The F_O–Ti_Zr pair in baddeleyite (ZrO2) (charge 0, spin 1/2, on the O site with 3 Zr at a mean 2.09 Å, about C1 symmetry, nucleus: F with 1 Ti at 2.14 Å and 2 Zr at 2.18 to 2.28 Å, part of the defect, 2.14 Å from the atom with the most spin) was studied in DFT-HSE06, where its site spin magnetisation (Voronoi-cell integration) equals 0.014 electrons and its p contribution to the site's PAW-sphere spin magnetisation equals 0.001 electrons. Within DFT-r2SCAN, S_P substitutional defect at a 90° Shockley partial with P core in cubic InP (space group F-43m, cubic) (Burgers vector 1/6⟨112⟩, line along ⟨110⟩, glide plane (111), core structure: glide set, with the double-period reconstruction, one defect per 16.7 Å of line) (remark: not checked against measurements; includes the potential of a charged line, which depends on the cell) is found to have an ε(+1/-1) − E_VBM,bulk at the core of 0.53 eV. Within DFT-HSE06, the H interstitial near the interfaces of a HfO2/SiO2/Si(001) gate stack (1.3 Å into the amorphous SiO2 from interface 1, the upper (001) face of Si against SiO2, bonded to 1 Si at charge +1, bonded to 1 Si at charge -1) (remark: one site in one model; a metastable level; its rebonding leaves an atom further out short of a bond; not converged with the cell's size; this method missed its lab check) is found to have a vertical trap level E_T − E_V(Si) for charge 0 → +1 of 0.19 eV, a relaxation energy after the vertical transition from charge 0 to +1 of 0.15 eV and a total mass-weighted displacement, +1/0 of 2.1 amu^½ Å. An O atom (of a hydroxyl; neighbours Zn at 2.04 Å (which has 4 O), Zn at 2.08 Å (4 O), Zn at 2.15 Å (4 O); H at 0.983 Å; 0.98 Å from the defect) at interstitial H (charge +1; as a hydroxyl; nearest metals Zn at 2.4 Å, Zn at 2.5 Å, Zn at 2.5 Å, Ga at 3.0 Å and Zn at 3.0 Å) in amorphous GaZnO_x (Ga/Zn = 1/1) was studied in DFT-r2SCAN (remark: such values missed their lab check; a learned potential made the glass), where its nuclear quadrupole coupling constant C_Q of ¹⁷O equals -4.75 MHz and its quadrupolar asymmetry parameter η_Q equals 0.53. Within r2SCAN-D4/SMD//B3LYP-D4, the aqueous-phase reaction of HF and H3O⁺ with the Si cluster model SiH2(OH)-SiH3 that breaks the Si–Si bond (3 further explicit waters, etchant at 1 mol/L, its parts already together, an alternative to the lowest path found, associative path) (remark: this method missed its lab check) is found to have a largest free energy barrier at 25 °C measured from the reactants or any preceding minimum of 102.4 kJ mol⁻¹. Within PBE0-D3(BJ) on r2SCAN+rVV10 geometries, the reaction Hf-O + H2S → Hf-SH + H-O of one molecule with one Hf-O bond in amorphous HfO2 (at one 2.48 Å bond picked as typical, with the attacked Hf bonded to 7 O, and the leaving O to 3 Hf at angles of 96° and 138° to the bond) (remark: a learned potential made the glass) is found to have a calculated HOMO–LUMO gap at Γ of the initial molecule-free cell of 6.11 eV. Within r2SCAN on r2SCAN+rVV10 geometries, a C atom (bonded to 3 H and In; one of 3 alike) of intact adsorbed InMe3 on α-quartz-type SiO2(10-10) with a vicinal silanol density of 7.6 per nm² (coverage 0.76 per nm²) is found to have a ground-state q_Bader(C) of -0.37 e, a Bader charge on C in the core-hole state, including the charge of the hole of -1.21 e, an adsorbate Bader electron gain in the core-hole state (overstates charge transfer) of 0.07 and a range (max − min) of C 1s shifts over like atoms in the initial-state approximation of 0.35 eV. the reaction (CH3)3CNH2* + O* → (CH3)3CNH* + OH* on Mo(110) precovered with 10.7 O per nm² (1.12 nm² cell) was studied in r2SCAN+rVV10//rev-vdW-DF2 (remark: the same calculation in rev-vdW-DF2 missed its lab check on clean surfaces' barriers; the layer has a lower arrangement that the search missed; the layer rearranges into a higher form than its reference, and a lower one may exist), where its E_act vs. separately adsorbed reactants equals 1.13 eV and its change in transition-state energy from the clean surface, with both energies relative to the gas equals 0.63 eV. Within DFT-r2SCAN, the Ar_i defect in trigonal Ni2Al3 (space group P-3m1, trigonal) (most stable site, Ar next to 4 Al and 1 Ni, host Al/Ni displaced off the lattice sites) is found to have a minimum Ar-Al distance of 2.23 Å, a minimum Ar-Ni distance of 2.87 Å, an Ar offset from the closest perfect-lattice Ni position (a vacancy) of 0.91 Å and an off-centre distance of Ar from the nearest Al vacancy site of 1.7 Å. Within HSE06-D3(BJ) on r2SCAN+rVV10 geometries, a bilayer of WSiGeN4 (N-Si-N-W-N-Ge-N from the bottom) in AbBcBbA CbBaBbC stacking (sites lettered from the bottom, anions in capitals) (remark: not checked against measurements) is found to have a dipole potential step (upper vacuum relative to lower vacuum) of -992.9 mV. Within LAK on r2SCAN geometries, an O atom (bonded to 1 In and 3 Zn; 4.00 Å from the defect) at an O vacancy holding two H (charge 0; as two H on metals; the missing O was bonded to 1 In and 3 Zn; nearest metals Zn at 1.9 Å, Zn at 2.0 Å, In at 2.1 Å, Zn at 2.7 Å and Zn at 2.9 Å) in amorphous In-Zn oxide (In:Zn = 1:2) (remark: such values missed their lab check; a learned potential made the glass) is found to have a nuclear quadrupole coupling constant C_Q of ¹⁷O of -4.15 MHz. an O vacancy holding one H in amorphous In-Y oxide (In:Y = 5:1) (mean over sites) was studied in HISS + transition-state theory with r2SCAN prefactors (remark: a learned potential made the glass; not checked against measurements; in r2SCAN it would probably ionise first at some sites), where its log10 hopping rate [s⁻¹], metal-bound H to OH, lowest-E_a hop, charge state +1, 100 °C equals -3.7, its log10 hopping rate [s⁻¹], metal-bound H to OH, lowest-E_a hop, charge state +1, 250 °C equals 1.1 and its log10 hopping rate [s⁻¹], metal-bound H to OH, lowest-E_a hop, charge state +1, 400 °C equals 3.8.